[DFT-LDA] trigonal V2Sn2S7Se [P3m1, No. 156], at 1 GPa: spin polarisation near the Fermi level = 65.36 %, largest local spin magnetic moment μ_spin = 1.099 Bohr magnetons
[OFR2] monoclinic VSnSe3Te [Cm, No. 8]: spin polarisation near the Fermi level = 50.10 %, largest local spin magnetic moment μ_spin = 1.463 Bohr magnetons
[GGA-PBEsol] rhombohedral CsMnF6 [R-3m, No. 166], on the lattice of CsReF6: spin polarisation near the Fermi level = 100 %, largest local spin magnetic moment μ_spin = 1.623 Bohr magnetons
[r²SCAN] rhombohedral Co3AsO8 [R-3m, No. 166]: spin polarisation near the Fermi level = -74.39 %, largest local spin magnetic moment μ_spin = 0.492 Bohr magnetons
[HSE] monoclinic In3TiSn2O6 [C2/c, No. 15] (remark: doubtful): spin polarisation near the Fermi level = 9.98 %, largest local spin magnetic moment μ_spin = 0.654 Bohr magnetons
[r2SCAN+rVV10] In2CoAu3Sn3 [P3m1], on the lattice of In2AgAu3Sn3 (remark: doubtful): spin polarisation near the Fermi level = -42.43 %
[WC] cubic Fe4PtPd [F-43m, No. 216], spins parallel (remark: doubtful): spin polarisation near the Fermi level = 1.47 %
[LAK] KGdRu2O6 [P4/mmm], on the lattice of KLaRu2O6: spin polarisation near the Fermi level = -93.35 %
[HISS] PuSi3 [Pm-3m] (remark: not the ground state): spin polarisation near the Fermi level = 1.09 %, largest local spin magnetic moment μ_spin = 4.774 Bohr magnetons
[SCAN+rVV10] rhombohedral Nb3CrN4 [R-3m, No. 166]: spin polarisation near the Fermi level = 1.64 %
[GGA-PBEsol] rhombohedral Ti4Co8Sn3Si [R-3m, No. 166], on the lattice of Mn4Co8Sn3Si (remark: doubtful: the average over energy may be far from the value at the Fermi level itself, and can even change the other way): spin polarisation near the Fermi level = -11.08 %
[r²SCAN] tetragonal Nb5MoCo4 [P4/mmm, No. 123], on the lattice of Nb5MoRu4: spin polarisation near the Fermi level = 36.52 %, largest local spin magnetic moment μ_spin = 1.760 Bohr magnetons
[GGA-PBEsol] monoclinic MnCoFe2Ni2 [P2/m, No. 10], on the lattice of MnCoPt2Ni2: spin polarisation near the Fermi level = -52.13 %, largest local spin magnetic moment μ_spin = 3.228 Bohr magnetons
[GGA-PBEsol] MnFe3Pt [I4mm]: spin polarisation near the Fermi level = 1.23 %, largest local spin magnetic moment μ_spin = 2.997 Bohr magnetons
[WC] orthorhombic Ni3Ag5 [Cmmm, No. 65], spins ferromagnetic (remark: doubtful): spin polarisation near the Fermi level = -23.30 %
[r²SCAN] tetragonal LaCuSb2O7Cl [P4/mmm, No. 123], at 6 GPa: spin polarisation near the Fermi level = -65.92 %, largest local spin magnetic moment μ_spin = 0.691 Bohr magnetons
[HSE] hexagonal MnFe6Ge [P-6m2, No. 187]: spin polarisation near the Fermi level = -47.84 %, largest local spin magnetic moment μ_spin = 4.023 Bohr magnetons
[DFT-LDA] Hf3FeIr2 [P4/mmm], -2.4% biaxial strain in the (001) plane: spin polarisation near the Fermi level = 13.13 %, largest local spin magnetic moment μ_spin = 0.774 Bohr magnetons
[mBEEF] VHg [P21/m], on the lattice of VAu: spin polarisation near the Fermi level = -8.04 %, largest local spin magnetic moment μ_spin = 0.244 Bohr magnetons
[r²SCAN] tetragonal Mn2Ag [I4/mmm, No. 139] (remark: not the ground state): spin polarisation near the Fermi level = -61.23 %, largest local spin magnetic moment μ_spin = 3.748 Bohr magnetons
[GGA-PBEsol] tetragonal Tm2PdPtSb2 [P-4m2, No. 115]: spin polarisation near the Fermi level = -88.84 %, largest local spin magnetic moment μ_spin = 1.502 Bohr magnetons
[GGA-PBEsol] rhombohedral Hf2Mn3Fe [R-3m, No. 166], +0.75% biaxial strain in the (10-10) plane: spin polarisation near the Fermi level = 6.84 %, largest local spin magnetic moment μ_spin = 1.529 Bohr magnetons, E_strain = 1.430 meV/atom, ⟨σ∥⟩ (tension positive) = 2.231 GPa
[r²SCAN] hexagonal Mn3N [P6322, No. 182], +1.6% biaxial strain in the (10-10) plane (remark: doubtful): spin polarisation near the Fermi level = -1.58 %
[rVV10] trigonal Nb2MoReS8 [P3m1, No. 156] (remark: doubtful: the cells may be in different spin or electronic states, so their differences needn't come from the stated change): spin polarisation near the Fermi level = -0.47 %